crystal  system  method  remark  result
the aqueous cleavage of the Si-O bond of Si(OH)3-OSi(OH)3 (a cluster model of SiO2) by F⁻ with NH4⁺  3 further explicit waters, etchant at 1 mol/L, its parts already together, associative path  ωB97M-V/SMD//B3LYP-D4  this method missed its lab check  Gibbs energy of the reactant complex relative to the separated reactants (25 °C) 1.2 kJ/mol; Gibbs energy of the first transition state relative to the separated reactants (Si-F forms, 25 °C) 26.8 kJ/mol; Gibbs energy of the intermediate relative to the separated reactants (adduct, 25 °C) 9.8 kJ/mol; Gibbs energy of the second transition state relative to the separated reactants (Si-O breaks, 25 °C) 46.9 kJ/mol; Gibbs energy of the product complex relative to the separated reactants (25 °C) 23.6 kJ/mol
aqueous cleavage of the Si-H bond of Si(SiH3)(NH2)(OH)-H (a cluster model of silicon with nitrogen) by F⁻  extra explicit waters: 3, etchant: 1 M, mechanism: associative  PBE0-D3(BJ)/SMD//B3LYP-D4  this method missed its lab check  Gibbs energy of the reactant complex relative to the separated reactants (25 °C) 21.6 kJ/mol; Gibbs energy of the first transition state relative to the separated reactants (Si-F forms, 25 °C) 70.6 kJ/mol; Gibbs energy of the first intermediate relative to the separated reactants (adduct, 25 °C) 37.3 kJ/mol; Gibbs energy of the second transition state relative to the separated reactants (H transfer, 25 °C) 59.8 kJ/mol; Gibbs energy of the second intermediate relative to the separated reactants (adduct, 25 °C) 29.3 kJ/mol; Gibbs energy of the third transition state relative to the separated reactants (Si-O forms, 25 °C) 67.5 kJ/mol
the aqueous cleavage of the Si-O bond of Si(CH3)3-OSi(CH3)3 by acid hydrolysis with H3O⁺  3 further explicit waters, etchant at 1 mol/L, direct path with no adduct  LC-ωPBE-D3(BJ)/SMD//B3LYP-D4  this method missed its lab check; probably too high, as the hydronium must stay beside the bond  Gibbs energy of the reactant complex relative to the separated reactants (25 °C) 28.4 kJ/mol; Gibbs energy of the product complex relative to the separated reactants (25 °C) 45.8 kJ/mol
Si-Si dimer bond cleavage step of silicon etching by aqueous OH⁻ (modeled at Si(OH)-Si in a cage of nine Si atoms cut from Si(100) and capped with H)  3 more waters included explicitly, 1 mol dm⁻³ etchant, proceeds directly with no adduct  ωB97M-V/C-PCM//B3LYP-D4  this method missed its lab check  Gibbs energy of the reactant complex relative to the separated reactants (25 °C) -21.8 kJ/mol; Gibbs energy of the first transition state relative to the separated reactants (Si-O forms and Si-Si breaks, 25 °C) 42.3 kJ/mol; Gibbs energy of the intermediate relative to the separated reactants (with the bond broken and a new group on the center, 25 °C) -46.7 kJ/mol; Gibbs energy of the second transition state relative to the separated reactants (H transfer, 25 °C) -26.1 kJ/mol; Gibbs energy of the product complex relative to the separated reactants (25 °C) -100.2 kJ/mol
the aqueous cleavage of the Si-Si bond of SiH2(SiH3)-SiH3 (a cluster model of silicon) by water (helped by HF)  3 further explicit waters, etchant at 1 mol/L, direct path with no adduct  ωB97M-V/SMD//B3LYP-D4  this method missed its lab check  Gibbs energy of the reactant complex relative to the separated reactants (25 °C) 29.8 kJ/mol; Gibbs energy of the transition state relative to the separated reactants (Si-O forms, Si-Si breaks and 4 H transfers, 25 °C) 139.7 kJ/mol; Gibbs energy of the product complex relative to the separated reactants (25 °C) -37.6 kJ/mol
germanium–hydrogen bond cleavage by HF in aqueous media for germanium modeled as a GeH(GeH3)2–H cluster  4 more waters included explicitly, 1 mol dm⁻³ etchant, proceeds directly with no adduct  PBE0-D3(BJ)/SMD//B3LYP-D4  this method missed its lab check  Gibbs energy of the reactant complex relative to the separated reactants (25 °C) 24.7 kJ/mol; Gibbs energy of the transition state relative to the separated reactants (Ge-F forms, Ge-H breaks and 5 H transfers, 25 °C) 138.7 kJ/mol; Gibbs energy of the product complex relative to the separated reactants (25 °C) 34.4 kJ/mol
the aqueous cleavage of the Si-Si bond of SiH2-SiH2 in the ring SiH2(SiH2)3 (a cluster model of amorphous silicon) by OH⁻  3 further explicit waters, etchant at 1 mol/L, direct path with no adduct  LC-ωPBE-D3(BJ)/SMD//B3LYP-D4  this method missed its lab check  Gibbs energy of the reactant complex relative to the separated reactants (25 °C) 35.6 kJ/mol; Gibbs energy of the first transition state relative to the separated reactants (Si-O forms and Si-Si breaks, 25 °C) 58.4 kJ/mol; Gibbs energy of the intermediate relative to the separated reactants (with the bond broken and a new group on the center, 25 °C) -5.9 kJ/mol; Gibbs energy of the second transition state relative to the separated reactants (H transfer, 25 °C) 4.1 kJ/mol; Gibbs energy of the product complex relative to the separated reactants (25 °C) -115.4 kJ/mol
HF-mediated Si–Ge bond scission in the SiGe model cluster SiH2(OH)-Ge(GeH3)3 in water  extra explicit waters: 3, etchant: 1 M, mechanism: associative  r²SCAN-D4/SMD//B3LYP-D4  this method missed its lab check  Gibbs energy of the reactant complex relative to the separated reactants (25 °C) 19.0 kJ/mol; Gibbs energy of the first transition state relative to the separated reactants (Si-F forms and 2 H transfers, 25 °C) 49.2 kJ/mol; Gibbs energy of the first intermediate relative to the separated reactants (adduct, 25 °C) 49.1 kJ/mol; Gibbs energy of the second intermediate relative to the separated reactants (with the bond broken and a new group on the center, 25 °C) 28.9 kJ/mol; Gibbs energy of the third transition state relative to the separated reactants (H transfer, 25 °C) 27.1 kJ/mol; Gibbs energy of the product complex relative to the separated reactants (25 °C) -62.0 kJ/mol
Si(NH2)3–NHBH2 + H2O (aqueous Si–N cleavage assisted by H3PO4, SiBN cluster model)  3 further explicit waters, etchant at 1 mol/L  PBE0-D3(BJ)/SMD//B3LYP-D4  this method missed its lab check  Gibbs energy of the reactant complex relative to the separated reactants (25 °C) -18.5 kJ/mol; Gibbs energy of the product complex relative to the separated reactants (25 °C) -100.1 kJ/mol
Si-C bond breaking by OH⁻ in the water-solvated SiF3-CH3 cluster model of a low-permittivity organosilicate  extra explicit waters: 4, etchant: 1 M, mechanism: associative  DLPNO-CCSD(T)/CBS//B3LYP-D4 plus ωB97M-V/SMD solvation  this method missed its lab check  Gibbs energy of the reactant complex relative to the separated reactants (25 °C) 36.7 kJ/mol; Gibbs energy of the first intermediate relative to the separated reactants (adduct, 25 °C) -40.4 kJ/mol; Gibbs energy of the second transition state relative to the separated reactants (Si-O forms, 25 °C) 5.2 kJ/mol; Gibbs energy of the second intermediate relative to the separated reactants (adduct, 25 °C) 3.5 kJ/mol; Gibbs energy of the third transition state relative to the separated reactants (Si-C breaks and H transfer, 25 °C) 105.3 kJ/mol; Gibbs energy of the product complex relative to the separated reactants (25 °C) -151.5 kJ/mol
Ge(OH)3-GeH3 + CH3COOOH reaction (aqueous Ge-Ge oxidation, cluster model of Ge)  reactants plus 3 explicit H2O, etchant conc. 1 M, multistep oxidative route  ωB97M-V/C-PCM//B3LYP-D4  this method missed its lab check  Gibbs energy of the reactant complex relative to the separated reactants (25 °C) 20.2 kJ/mol; Gibbs energy of the first transition state relative to the separated reactants (Ge-O forms, 25 °C) 72.7 kJ/mol; Gibbs energy of the intermediate relative to the separated reactants (adduct, 25 °C) 69.8 kJ/mol; Gibbs energy of the second transition state relative to the separated reactants (Ge-O forms, Ge-Ge breaks and O-O breaks, 25 °C) 127.3 kJ/mol; Gibbs energy of the product complex relative to the separated reactants (25 °C) -351.8 kJ/mol
HF-induced Si–O bond rupture in the HSQ model compound SiH3–OSiH3 in aqueous media  extra explicit waters: 3, etchant: 1 M, mechanism: associative  LC-ωPBE-D3(BJ)/SMD//B3LYP-D4  this method missed its lab check  Gibbs energy of the reactant complex relative to the separated reactants (25 °C) 31.9 kJ/mol; Gibbs energy of the first intermediate relative to the separated reactants (adduct, 25 °C) 52.1 kJ/mol; Gibbs energy of the second intermediate relative to the separated reactants (adduct, 25 °C) 26.2 kJ/mol; Gibbs energy of the product complex relative to the separated reactants (25 °C) 22.0 kJ/mol
aqueous Si(SiH3)2(OH)-SiH3 + H2O reaction assisted by NH3 (Si–Si cleavage in a cluster model of silicon)  extra explicit waters: 3, etchant: 1 M, mechanism: associative  PBE0-D3(BJ)/SMD//B3LYP-D4  this method missed its lab check  Gibbs energy of the reactant complex relative to the separated reactants (25 °C) 8.0 kJ/mol; Gibbs energy of the first transition state relative to the separated reactants (Si-O forms and H transfer, 25 °C) 62.4 kJ/mol; Gibbs energy of the first intermediate relative to the separated reactants (adduct, 25 °C) 51.7 kJ/mol; Gibbs energy of the second intermediate relative to the separated reactants (with the bond broken and a new group on the center, 25 °C) 40.1 kJ/mol; Gibbs energy of the third transition state relative to the separated reactants (H transfer, 25 °C) 38.1 kJ/mol; Gibbs energy of the product complex relative to the separated reactants (25 °C) -55.0 kJ/mol
H3PO4-mediated Ge–S bond scission in the GeS2 model cluster GeH2(OH)-SGeH3 in water  3 more waters included explicitly, 1 mol dm⁻³ etchant, proceeds directly with no adduct  PBE0-D3(BJ)/SMD//B3LYP-D4  this method missed its lab check  Gibbs energy of the reactant complex relative to the separated reactants (25 °C) 11.8 kJ/mol; Gibbs energy of the transition state relative to the separated reactants (Ge-O forms, Ge-S breaks and 2 H transfers, 25 °C) 76.6 kJ/mol; Gibbs energy of the product complex relative to the separated reactants (25 °C) 36.0 kJ/mol
the aqueous cleavage of the Si-O bond of Si(OSiH3)F2-OSiH3 (a cluster model of SiO2) by water (helped by NH4⁺)  3 further explicit waters, etchant at 1 mol/L, associative path  LC-ωPBE-D3(BJ)/SMD//B3LYP-D4  this method missed its lab check  Gibbs energy of the reactant complex relative to the separated reactants (25 °C) 38.9 kJ/mol; Gibbs energy of the first transition state relative to the separated reactants (Si-O forms, 25 °C) 49.9 kJ/mol; Gibbs energy of the first intermediate relative to the separated reactants (adduct, 25 °C) 42.2 kJ/mol; Gibbs energy of the second transition state relative to the separated reactants (H transfer, 25 °C) 43.3 kJ/mol; Gibbs energy of the second intermediate relative to the separated reactants (adduct, 25 °C) 39.7 kJ/mol; Gibbs energy of the third intermediate relative to the separated reactants (adduct, 25 °C) 50.6 kJ/mol
HF/HCl-induced Si–O scission in Si(OSiH3)2F-OSiH3 (a cluster mimicking SiO2) in aqueous medium  3 extra explicit H2O, [preassociated etchant] = 1 M, associative mechanism  ωB97M-V/SMD//B3LYP-D4  this method missed its lab check  Gibbs energy of the reactant complex relative to the separated reactants (25 °C) 24.6 kJ/mol; Gibbs energy of the first transition state relative to the separated reactants (Si-F forms and H transfer, 25 °C) 60.0 kJ/mol; Gibbs energy of the first intermediate relative to the separated reactants (adduct, 25 °C) 44.5 kJ/mol; Gibbs energy of the second transition state relative to the separated reactants (H transfer, 25 °C) 50.4 kJ/mol; Gibbs energy of the second intermediate relative to the separated reactants (adduct, 25 °C) 43.7 kJ/mol; Gibbs energy of the product complex relative to the separated reactants (25 °C) 27.0 kJ/mol